{"formula": "α-quartz SiO2(0001) with 9.7 geminal OH groups per nm²", "case": "etch step (*O)SiF3 + HF(g) → *OH + SiF4(g) (HF breaking the last Si-O back bond, with a neighbouring group of the surface as the proton's relay; once the site has reacted with 1 HF), lateral cell area of 1.44 nm²", "xc": "ωB97M-V//r²SCAN+rVV10", "remark": "r2SCAN+rVV10 missed its lab check on barriers; a higher saddle may lie on the way", "ΔE‡ relative to the adsorbed state [eV]": 1.02, "transition state energy with respect to the separated reactants [eV]": 0.52, "reverse activation barrier relative to the adsorbed products [eV]": 1.10}
{"formula": "tantalum disilicide", "sg": "P6222, No. 180", "case": "O interstitial", "xc": "r2SCAN", "remark": "not checked against measurements", "relative formation energy of O (most stable site = 0) under extreme Ta-rich conditions, at which a native defect forms at no energy cost [eV]": 0.79, "relative formation energy of O (most stable site = 0) under extreme Si-rich conditions, at which a native defect forms at no energy cost [eV]": 1.74, "formation energy relative to the most stable O site, at the midpoint of the chemical potential range [eV]": 0.00}
{"formula": "L10 PtZn", "xc": "RPBE", "remark": "not checked against measurements", "spin-summed Fermi surface area [Å⁻²]": 27.8, "average Fermi velocity [×10⁵ m/s]": 11.6, "DOS at E_F [states/(eV atom)]": 0.236}
{"formula": "hydroxylated m-HfO2(-111) with terminal and bridging OH coverages of 2.3 and 2.3 nm⁻²", "case": "C atom (bonded to 3 H and C) of intact adsorbed EtOH, θ = 0.76 nm⁻²", "xc": "HSE06 ΔSCF on r²SCAN+rVV10 geometries", "remark": "its lab check passed, but had no case like this", "C 1s binding energy (referenced to the vacuum level of the adsorbate-free surface, calibrated to one measured line) [eV]": 290.39}
{"formula": "S on P's site in free-standing monolayer phosphorene", "xc": "HSE06", "remark": "such sites, shapes and spins missed their lab check", "N_↑ − N_↓ (q = -1) [μB]": 0.0, "d_NN(S–P), q = -1 [Å]": 2.14, "Q_B(S) at q = -1 [e]": -0.64}
{"formula": "electron-induced dipolar dissociation of gaseous V(OH)3 into V(OH)2⁺ and OH⁻", "xc": "PBE0-D3(BJ)//ωB97X-D3(BJ)", "remark": "not checked against measurements", "minimum energy thermochemically required for the reaction at 0 K [eV]": 9.85}
{"formula": "zinc blende GeSi", "case": "Se substitutional on Ge, ordered host, 1×10²⁰ defects per cm³ in charge state +2, excluding free-carrier scattering", "xc": "r²SCAN + T-matrix and Boltzmann transport", "remark": "this method missed its lab check on dopants that give free carriers; the real, disordered material conducts heat much less well", "lattice thermal conductivity reduction at 300 K [%]": 25, "Δ(1/κ) at 300 K [m K/kW]": 2.7}
{"formula": "Ag", "sg": "Fm-3m", "case": "free-standing 3.08 nm thick (111) film, 13 atomic layers, 300 K, current along [1-21]", "xc": "RPBE on rescaled r²SCAN geometries", "remark": "not checked against measurements", "width-normalized ballistic conductance at ΔE_F = -0.2 eV [G₀/nm]": 32.3, "width-normalized ballistic conductance at ΔE_F = -0.1 eV [G₀/nm]": 32.5, "width-normalized ballistic conductance at ΔE_F = +0.1 eV [G₀/nm]": 33.0, "width-normalized ballistic conductance at ΔE_F = +0.2 eV [G₀/nm]": 33.3}
{"formula": "CF2 adsorbed on amorphous Al2O3 (F: 7.2 nm⁻²)", "case": "undissociated, 0.90 molecules/nm²", "xc": "r²SCAN+rVV10", "remark": "not checked against measurements; one small patch, and a learned potential made the glass; the surface is metastable, as it has a lower form; at best metastable, as a reacted form is lower in r2SCAN+rVV10", "adsorption energy, negative when adsorption is favourable [eV]": -1.13}
{"formula": "Ti2AlN", "sg": "P63/mmc, No. 194", "case": "(10-11)-oriented single crystal, current direction [-12-10], completely diffuse boundary scattering at the surfaces", "xc": "r²SCAN + a Boltzmann size-effect model", "remark": "not checked against measurements; its bulk resistivity comes from a calculation that missed its lab check", "resistivity at 295 K for a film thickness of 5 nm [μΩ·cm]": 28.9, "resistivity at 295 K for a film thickness of 10 nm [μΩ·cm]": 22.5, "resistivity at 295 K for a film thickness of 20 nm [μΩ·cm]": 19.0}
{"formula": "Mo(NH2)I* + H* → Mo(NH2)* + HI* on the Mo/N-terminated β-Mo2N(001) surface", "xc": "harmonic transition-state theory on RPBE//rev-vdW-DF2", "remark": "the program warned about an electronic state; a much lower path may exist; no saddle, and the path may rise further", "log10 of the forward rate constant in s⁻¹ at 200 °C, per site at unit coverages": -22.2, "log10 of the forward rate constant in s⁻¹ at 300 °C, per site at unit coverages": -16.2, "log10 of the forward rate constant in s⁻¹ at 400 °C, per site at unit coverages": -12.0, "log10 of the reverse rate constant in s⁻¹ at 300 °C, per site at unit coverages": 5.9}
{"formula": "the Σ5 (110)/(7-10)[001] asymmetric tilt grain boundary in fcc Al", "xc": "PBEsol + Landauer transport", "remark": "the same calculation in r2SCAN missed its lab check", "area-specific resistance [fΩ m²]": 0.396, "mean electron reflection probability for incidence from the (110) grain [%]": 35.3, "mean electron reflection probability for incidence from the (7-10) grain [%]": 38.9, "Landauer conductance per unit cross-sectional area [×10¹⁵ S/m²]": 0.9377}
{"formula": "Br-transfer step from adsorbed AlHBr to the W(110) surface, AlHBr* → AlH* + Br*", "xc": "rev-vdW-DF2", "remark": "this method puts whole depositions too far uphill", "ΔE of reaction with adsorbates at infinite separation [eV]": -0.17}
{"formula": "La7Os4C9", "sg": "C2/m, No. 12", "case": "r²SCAN geometry, b < c < a setting", "xc": "HSE06 + Boltzmann transport with a constant mean free path", "remark": "the same calculation in r2SCAN missed its lab check", "low-field ordinary Hall constant at 295 K, averaged over field directions (positive if hole-like) [×10⁻¹⁰ m³/C]": 8.93}
{"formula": "Ni(CO)2* → Ni(CO)* + CO* on Ni-terminated δ-Ni2Si(100) (lattice parameters b < a < c)", "xc": "RPBE//rev-vdW-DF2", "remark": "this method puts whole depositions too far uphill", "ΔE of reaction with adsorbates at infinite separation [eV]": -0.48}
{"formula": "an isolated pair of neutral N and P atoms", "case": "lowest electronic state found, relative to the separate atoms", "xc": "scalar-relativistic PBE0", "remark": "not checked against measurements", "two-body interaction energy at 0.35 Å separation [eV]": 751.6, "two-body interaction energy at 0.4 Å separation [eV]": 531.5, "two-body interaction energy at 0.45 Å separation [eV]": 386.2, "two-body interaction energy at 0.5 Å separation [eV]": 288.3, "two-body interaction energy at 0.6 Å separation [eV]": 172.7, "two-body interaction energy at 0.7 Å separation [eV]": 110.5}
{"formula": "bare (111)-oriented copper surface", "case": "O atom (bonded to C, and to Cu of the surface) of intact adsorbed acetone, θ = 1.14 nm⁻²", "xc": "PBEsol ΔSCF on r²SCAN+rVV10 geometries", "remark": "not checked against measurements", "core-level O 1s binding-energy shift (relative to O bonded to C in gaseous acetone, after adding the adsorbate-free surface's work function) [eV]": -1.11}
{"formula": "gaseous AlMe(NHtBu)⁺", "case": "singlet, cation of: (tert-butylamido)(methyl)aluminium", "xc": "ωB97X-D3(BJ)", "Al Hirshfeld charge [e]": 0.78, "Hirshfeld fragment charge of the CH3 ligand [e]": -0.01, "Hirshfeld charge on the tert-butylamido ligand [e]": 0.23}
{"formula": "LaAlSi2", "sg": "P-3m1, No. 164", "case": "structure optimized with r2SCAN", "xc": "LAK", "ballistic conductance per unit area across the (0001) plane [×10¹⁵ S/m²]": 0.123, "ballistic conductance per unit area across the (10-10) plane [×10¹⁵ S/m²]": 0.365, "ballistic conductance per unit area across the (11-20) plane [×10¹⁵ S/m²]": 0.374, "ballistic conductance per unit area across the (10-11) plane [×10¹⁵ S/m²]": 0.346}
{"formula": "silicon", "case": "W interstitial", "xc": "DD-RSH-CAM", "remark": "a lower state may be missing; this method missed its lab check on levels", "zero-phonon transition energy for electron capture by the q = +1 defect [eV]": 0.74, "relaxation energy E_rel (electron capture, initial charge +1) [eV]": 0.10, "average phonon energy ⟨ħω⟩ for electron trapping at a defect of charge +1 [meV]": 36, "lower limit of the Huang-Rhys parameter for electron capture at q = +1": 2.8, "classical electron capture barrier ΔE_b (initial charge +1) [eV]": 1.03, "photoluminescence peak energy for radiative recombination of a conduction-band electron with the defect in charge state +1 [eV]": 0.64}
{"formula": "the reaction CO2* → CO* + O* on Ru(0001) precovered with 5.9 CO per nm²", "case": "1.02 nm² cell", "xc": "r²SCAN+rVV10//rev-vdW-DF2", "remark": "the same calculation in rev-vdW-DF2 missed its lab check on clean surfaces' barriers; any barrier to entering the layer is left out", "TS energy vs. gas-phase reactant [eV]": -0.20}
{"formula": "the reaction MoOCl4* + Si* → MoOCl3* + SiCl* on Mo(110)", "xc": "RPBE//rev-vdW-DF2", "remark": "this method puts whole depositions too far uphill", "ΔE of reaction with adsorbates at infinite separation [eV]": -0.40}
{"formula": "InGaZnO4 in a low-density amorphous state at 4.75 g/cm³", "case": "O atom (bonded to 2 In and 2 Zn at 2.10 to 2.37 Å), non-defective cell, melt-quench realization 2", "xc": "r2SCAN", "remark": "such values missed their lab check; a learned potential made the glass", "¹⁷O quadrupole coupling constant (C_Q) [MHz]": -2.05, "η (EFG)": 0.43}
{"formula": "regular Si-Si bond with added H and OH near the interface of nitrided SiO2 on Si(001)", "case": "located in Si, interface 1 at a distance of 1.2 Å", "xc": "HISS", "remark": "one site in one model; a metastable level in HSE06; a lower structure may be missing; includes a wider rearrangement of the stack; the same calculation in HSE06 missed its lab check", "+2/+1 trap level above the silicon valence band edge [eV]": 1.32}
{"formula": "O interstitial in amorphous In-Zn-O (In:Zn = 2:1)", "case": "at a site where it rests at charge 0 as a peroxide ion, with O bonded to Zn at 2.03 Å, In at 2.18 Å, Zn at 2.44 Å, and O bonded to Zn at 2.09 Å, In at 2.28 Å, In at 2.56 Å, Fermi level at the conduction band minimum, against ½O2", "xc": "r2SCAN", "remark": "a learned potential made the glass; not checked against measurements, and a related check on crystals missed; a single hole may be bound too weakly; one site in one model", "energy required to form the defect in charge state -1 [eV]": 0.49}
{"formula": "pair of neutral C and Ca atoms in vacuum", "case": "lowest electronic state found, relative to the separated-atom limit", "xc": "scalar-relativistic CCSD(T)", "remark": "not checked against measurements", "two-body interaction energy at 0.1 Å separation [eV]": 8950.3, "two-body interaction energy at 0.125 Å separation [eV]": 6297.5, "two-body interaction energy at 0.15 Å separation [eV]": 4662.5, "two-body interaction energy at 0.2 Å separation [eV]": 2785.0, "two-body interaction energy at 0.25 Å separation [eV]": 1768.1, "two-body interaction energy at 0.3 Å separation [eV]": 1173.8}
{"formula": "the gas-phase dissociative ionization e⁻ + WOF → WO + F⁺ + 2 e⁻", "xc": "ωB97M-V//ωB97X-D3(BJ)", "remark": "not checked against measurements; a ground state's spin is unsure", "minimum energy thermochemically required for the reaction at 0 K [eV]": 23.20}
{"formula": "WC", "sg": "P-6m2", "case": "interstitial Na", "xc": "RPBE on r²SCAN geometries", "remark": "not checked against measurements", "impurity formation energy of Na with μ_Na = E_bulk(Na) [eV]": 11.70}
{"formula": "the aqueous conversion of [In(C3H4N2)2(H2O)4]³⁺ (octahedral, singlet, ligand bound by 2 ring N, protonated at ring N ×2) to [In(C3H4N2)2(H2O)5]³⁺ (pentagonal bipyramidal, singlet, ligand bound by 2 ring N, protonated at ring N ×2)", "case": "balanced by liquid water; ligand, in any protonation state: imidazole", "xc": "LC-ωPBE-D3(BJ)/SMD//B3LYP-D4 with no outer waters", "remark": "not checked against measurements", "standard ΔG at 25 °C [kJ/mol]": 16.6}
{"formula": "reaction SiHCl2Br(g) → SiHCl2(g) + Br(g)", "xc": "B2GP-PLYP-D3(BJ)//ωB97X-D3(BJ)", "remark": "not checked against measurements", "BDE(0 K) [eV]": 3.92}
{"formula": "gas-phase reaction Ti(nPr)Cl3 → TiHCl3 + propene", "xc": "transition-state theory on PBE0-D3(BJ)", "remark": "not checked against measurements; the saddle lies below the separated products", "decadic logarithm of k∞ in s⁻¹ at a temperature of 200 °C": -1.6, "decadic logarithm of k∞ in s⁻¹ at a temperature of 300 °C": 1.0, "decadic logarithm of k∞ in s⁻¹ at a temperature of 400 °C": 2.9}
{"formula": "gas-phase reaction cyclo[C(CH3)(SiH3)CHCHCHCH] → cyclo[C(CH2)CHCHCHCH] + SiH4", "xc": "PBE0-D3(BJ)", "remark": "the same calculation in ωB97M-V missed its lab check on main-group barriers", "activation enthalpy ΔH‡ at 298 K, one step [kJ/mol]": 280.4, "single-step activation entropy at 298 K and 1 bar [J/(mol K)]": -3}